Computed values

We ran PBEsol on the (1 1 0) surface of K2GeF6 in #225 (t_film = 11.6 Å) and found that its calculated band gap is 6.16 eV. We ran HSE06 on the (11-20) surface of Nb4InC2P in #187 (t_film = 4.8 Å) and found that its DOS near E_F (about ±0.2 eV) is 0.425 states/eV per atom. We ran MACE-MPA-0 (machine-learned potential) on the (1 0 0) surface of SrMgPtGa2 in #44 (t_film = 8.7 Å) and found that its E_surf is 0.79 J m⁻². We ran HSE06 on the (1 1 0) surface of Ta3VW4 in #123 (t_film = 9.0 Å) and found that its electron work function is 4.89 eV. When Hf4N in #65 is calculated with HSE06, the DOS near E_F (about ±0.4 eV) is 0.329 states/eV per atom. When the (0 0 1) surface of TiVGe in #129 (t_film = 21.0 Å) is calculated with PBEsol, the electron work function is 3.38 eV. When the (10-11) surface of Nb3W2Mo2 in #166 (t_film = 7.7 Å) is calculated with PBEsol, the E_surf is 3.50 J m⁻². When MgZrNi2Bi2 in #122 is calculated with r2SCAN (remark: doubtful: the gap is so narrow that the bands may be inverted), the hole eff. mass (directional harmonic avg.) is 0.221 mₑ.